Simulation summary

compound & symmetry & system & method & remark & result \\
\hline
ilmenite-type zinc metagermanate & R$\bar{3}$ & Cd on the Zn site, substitution level 1/8 & r2SCAN & - & energy of substitution 1.0 eV \\
In$_{6}$Ga$_{2}$N$_{5}$As$_{3}$ & P3m1 & neutral O interstitial defect, calculated in a cell of 48 atoms & PBEsol & doubtful: the cells may differ in a second way, such as a distortion that only some of them made, so their differences needn't come from the stated change & DOS within ~0.4 eV of E$_{F}$ 0.135 states/eV per atom \\